Computed values

According to r2SCAN, an O atom (bonded to 4 Zn; 2.90 Å from the defect) at an O vacancy holding two H (charge 0; as two H on metals; the missing O was bonded to 3 In and 1 Zn; nearest metals In at 2.1 Å, In at 2.3 Å, Zn at 2.3 Å, In at 2.4 Å and Zn at 2.9 Å) in amorphous InGaZnO4 (remark: such values missed their lab check; a learned potential made the glass; includes a lasting rearrangement of the glass) has a ¹⁷O C_Q of 2.89 MHz and an EFG asymmetry parameter η of 0.46.